Calculated properties

Compound; Space group; Case; Theory; Remark; Result
rutile TiO2; P42/mnm; Cr on Ti's site, net spin 1 μB at charge +1 and 2 μB at charge 0; HISS; "depends on the cell's size; such values missed their lab check"; "relaxation energy (charge +1, from the geometry of charge 0) 1.10 eV; Huang Rhys factor (charge +1, from the geometry of charge 0) 23; effective phonon energy (charge +1, along the +1/0 configuration coordinate) 42 meV; relaxation energy (charge 0, from the geometry of charge +1) 1.22 eV; Huang Rhys factor (charge 0, from the geometry of charge +1) 30; effective phonon energy (charge 0, along the +1/0 configuration coordinate) 35 meV"
ZrSiO4; I41/amd; N on O's site, net spin 1 μB at charge +4 and 2 μB at charge +3; DD-r2SCAN; "it has rearranged away from the named sites; the same atoms are lower as another defect; one charge is never the lowest (negative U); from an extrapolated curve; such values missed their lab check"; relaxation energy (charge +4, from the geometry of charge +3) 4.40 eV
C; Fd3̄m, #227; H in an interstitial position paired with substitutional Be, spin magnetic moments of 1 and 0 μB in charge states 0 and -1, respectively; DFT (r2SCAN); such values missed their lab check; "relaxation energy (charge 0, from the geometry of charge -1) 0.08 eV; Huang Rhys factor (charge 0, from the geometry of charge -1) 0.90; effective phonon energy (charge 0, along the 0/-1 configuration coordinate) 87 meV; relaxation energy (charge -1, from the geometry of charge 0) 0.24 eV; Huang Rhys factor (charge -1, from the geometry of charge 0) 2.0; effective phonon energy (charge -1, along the 0/-1 configuration coordinate) 121 meV"
GaN; -; S dopant on a N site paired with a Ca dopant on a Ga site, spin magnetic moments of 1 and 0 μB in charge states +1 and 0, respectively; DFT (r2SCAN); "one charge would lose its carrier to a band; from an extrapolated curve; such values missed their lab check"; "relaxation energy (charge +1, from the geometry of charge 0) 0.22 eV; Huang Rhys factor (charge +1, from the geometry of charge 0) 4.8"
monoclinic HfO₂; P2₁/c, #14; Si dopant on a Hf site paired with a C dopant on an O site, at the O site with 4 Hf neighbors (average distance 2.20 Å), spin moment 0 μB in the +2 charge state and 1 μB in the +1 charge state, with the +2 charge state in a metastable structure; HISS; "it has rearranged away from the named sites; one charge is never the lowest (negative U); such values missed their lab check"; "relaxation energy (charge +2, from the geometry of charge +1) 1.36 eV; Huang Rhys factor (charge +2, from the geometry of charge +1) 34; effective phonon energy (charge +2, along the +2/+1 configuration coordinate) 35 meV; relaxation energy (charge +1, from the geometry of charge +2) 1.34 eV; Huang Rhys factor (charge +1, from the geometry of charge +2) 35; effective phonon energy (charge +1, along the +2/+1 configuration coordinate) 33 meV"
wurtzite BeO; P63mc; Li on Be's site, net spin 1 μB at charge 0 and 0 μB at charge -1; DFT (r2SCAN); "from an extrapolated curve; such values missed their lab check"; "relaxation energy (charge 0, from the geometry of charge -1) 0.52 eV; Huang Rhys factor (charge 0, from the geometry of charge -1) 5.4"
quartz (O₂Si); P3₂21, #154; P dopant on a Si site paired with a B dopant on a Si site, N↑ − N↓ equivalent to 0 μB at q = 0 and 1 μB at q = -1, higher-lying local minimum at q = 0; HISS; "one charge is never the lowest (negative U); such values missed their lab check"; "relaxation energy (charge 0, from the geometry of charge -1) 3.95 eV; Huang Rhys factor (charge 0, from the geometry of charge -1) 90; effective phonon energy (charge 0, along the 0/-1 configuration coordinate) 42 meV; effective phonon energy (charge -1, along the 0/-1 configuration coordinate) 45 meV; emission width at 0 K (hole capture at charge -1) 0.88 eV"
rutile GeO2; P42/mnm; Rh on Ge's site, net spin 2 μB at charge +1 and 1 μB at charge 0; hybrid DFT (HSE06); such values missed their lab check; "relaxation energy (charge +1, from the geometry of charge 0) 0.68 eV; Huang Rhys factor (charge +1, from the geometry of charge 0) 9.2; effective phonon energy (charge +1, along the +1/0 configuration coordinate) 63 meV; relaxation energy (charge 0, from the geometry of charge +1) 0.70 eV; Huang Rhys factor (charge 0, from the geometry of charge +1) 9.3; effective phonon energy (charge 0, along the +1/0 configuration coordinate) 65 meV"
α-Al₂O₃; R3̄c, #167; Li dopant on an Al site, spin magnetic moments of 2 and 1 μB in charge states +2 and +1, respectively; DD-r2SCAN; such values missed their lab check; "relaxation energy (charge +2, from the geometry of charge +1) 1.49 eV; Huang Rhys factor (charge +2, from the geometry of charge +1) 22; effective phonon energy (charge +2, along the +2/+1 configuration coordinate) 60 meV; relaxation energy (charge +1, from the geometry of charge +2) 1.73 eV; Huang Rhys factor (charge +1, from the geometry of charge +2) 24; effective phonon energy (charge +1, along the +2/+1 configuration coordinate) 67 meV"
bixbyite In2O3; Ia-3; Hg on In's site, on the In site with 6 O neighbours at a mean 2.19 Å, net spin 1 μB at charge 0 and 0 μB at charge -1; HISS; such values missed their lab check; "relaxation energy (charge 0, from the geometry of charge -1) 0.90 eV; Huang Rhys factor (charge 0, from the geometry of charge -1) 21; effective phonon energy (charge 0, along the 0/-1 configuration coordinate) 38 meV; relaxation energy (charge -1, from the geometry of charge 0) 1.05 eV; Huang Rhys factor (charge -1, from the geometry of charge 0) 26; effective phonon energy (charge -1, along the 0/-1 configuration coordinate) 36 meV"
sinoite (N₂OSi₂); -; Cr dopant on a Si site, spin magnetic moments of 3 and 4 μB in charge states -3 and -4, respectively; hybrid DFT (HSE06); "one charge is never the lowest (negative U); the same atoms are lower as another defect; the spin is unsure; an unsure charge correction; such values missed their lab check"; "relaxation energy (charge -3, from the geometry of charge -4) 0.82 eV; Huang Rhys factor (charge -3, from the geometry of charge -4) 15; effective phonon energy (charge -3, along the -3/-4 configuration coordinate) 43 meV; relaxation energy (charge -4, from the geometry of charge -3) 0.80 eV; Huang Rhys factor (charge -4, from the geometry of charge -3) 15; effective phonon energy (charge -4, along the -3/-4 configuration coordinate) 42 meV"
4H-CSi; P6₃mc, #186; H in an interstitial position paired with a B dopant on a C site, at the k site of C, total magnetic moment 1 μ_B for q = -1 and 0 μ_B for q = -2; HISS; "one charge is never the lowest (negative U); the pair isn't bound at some charges; from an extrapolated curve; such values missed their lab check"; relaxation energy (charge -2, from the geometry of charge -1) 1.96 eV
Si; -; substitutional Te paired with substitutional Bi, spin magnetic moments of 0 and 1 μB in charge states +1 and 0, respectively; DFT (r2SCAN); "it has rearranged away from the named sites; depends on the cell's size; such values missed their lab check"; "relaxation energy (charge +1, from the geometry of charge 0) 0.03 eV; Huang Rhys factor (charge +1, from the geometry of charge 0) 1.4; effective phonon energy (charge +1, along the +1/0 configuration coordinate) 22 meV; relaxation energy (charge 0, from the geometry of charge +1) 0.03 eV; Huang Rhys factor (charge 0, from the geometry of charge +1) 1.3; effective phonon energy (charge 0, along the +1/0 configuration coordinate) 21 meV"
AlN; -; N vacancy defect paired with a Si dopant on an Al site, N↑ − N↓ equivalent to 1 μB at q = -1 and 0 μB at q = -2, higher-lying local minimum at q = -1; hybrid DFT (HSE06); "one charge is never the lowest (negative U); such values missed their lab check"; "relaxation energy (charge -1, from the geometry of charge -2) 1.07 eV; Huang Rhys factor (charge -1, from the geometry of charge -2) 22; effective phonon energy (charge -1, along the -1/-2 configuration coordinate) 44 meV; relaxation energy (charge -2, from the geometry of charge -1) 0.92 eV; Huang Rhys factor (charge -2, from the geometry of charge -1) 22; effective phonon energy (charge -2, along the -1/-2 configuration coordinate) 36 meV"
AsGa; -; Au dopant on a Ga site, spin magnetic moments of 1 and 0 μB in charge states -1 and -2, respectively; DD-r2SCAN; such values missed their lab check; "relaxation energy (charge -1, from the geometry of charge -2) 0.11 eV; Huang Rhys factor (charge -1, from the geometry of charge -2) 8.3; effective phonon energy (charge -1, along the -1/-2 configuration coordinate) 12 meV; relaxation energy (charge -2, from the geometry of charge -1) 0.12 eV; Huang Rhys factor (charge -2, from the geometry of charge -1) 8.5; effective phonon energy (charge -2, along the -1/-2 configuration coordinate) 13 meV"
cubic Y2O3; Ia-3; Sn on Y's site, on the Y site with 6 O neighbours at a mean 2.28 Å, net spin 0 μB at charge -1 and 1 μB at charge -2; DD-r2SCAN; "one charge is never the lowest (negative U); such values missed their lab check"; "relaxation energy (charge -1, from the geometry of charge -2) 1.59 eV; Huang Rhys factor (charge -1, from the geometry of charge -2) 56; effective phonon energy (charge -1, along the -1/-2 configuration coordinate) 25 meV; effective phonon energy (charge -2, along the -1/-2 configuration coordinate) 18 meV"